Computed values

[RPBE] B diffusion along the coincidence interface of Ru(0001) with N-terminated TiN(111), matched at 16:13 surface cells, rotated by 13.9°, TiN strained by 0.3% and 0.3% (remark: the same calculation in r2SCAN missed its lab check; an idealized interface): E(substitutional B) − E(most stable B state there) = 0.28 eV, E(B_i) − E(most stable B state there) = 0.00 eV
[r²SCAN] B diffusion along the Σ17 (530)[001] symmetric tilt grain boundary in bcc W (remark: this method missed its lab check): E(substitutional B) − E(most stable B state there) = 1.77 eV, E(B_i) − E(most stable B state there) = 0.00 eV
[RPBE] boron diffusion along the coincidence-site-lattice interface between iridium (111) and nitrogen-terminated TiN(111), 16:13 supercell match, relative rotation 13.9°, with the strain (0.8% and 0.8%) applied to TiN (remark: the same calculation in r2SCAN missed its lab check; an idealized interface): E(substitutional B) − E(most stable B state there) = 0.00 eV, E(B_i) − E(most stable B state there) = 0.38 eV